{"formula": "Lu₂AsTe", "sg": "P6₃/mmc", "xc": "MS0", "computed band gap [eV]": 0.0}
{"formula": "Sr2FeCrSe6", "sg": "Fm-3m", "case": "at 2 GPa", "xc": "DFT-PBEsol", "computed band gap [eV]": 0.0}
{"formula": "ZrTi₂MoN₄", "sg": "R3m", "case": "biaxially strained by -1.5% in the (0001) plane", "xc": "DFT-PBEsol", "computed band gap [eV]": 0.0}
{"formula": "TiSe", "sg": "Pnma", "xc": "DFT-PBEsol", "computed band gap [eV]": 0.0}
{"formula": "LiNi2As2", "sg": "I4/mmm", "xc": "HLE17", "computed band gap [eV]": 0.0}
{"formula": "C50H60N4S2", "sg": "P-1", "xc": "PBEsol+D3(BJ)", "computed band gap [eV]": 0.6}
{"formula": "CaLaGdCu6", "sg": "P6/mmm", "xc": "HISS", "computed band gap [eV]": 0.0}
{"formula": "Cd₄MgHgSe₄Te₂", "sg": "Pmm2", "case": "P = 4.5 GPa", "xc": "DFT-r2SCAN", "computed band gap [eV]": 0.9}